We ran LDA on L12 TiPd3 (space group Pm-3m, cubic) ((111) biaxial strain, ε∥ = +2.4%, ε⊥ = 0) and found that its elastic strain energy is 25.32 meV/atom and its mean in-plane stress σ∥ (positive = tensile) is 11.21 GPa.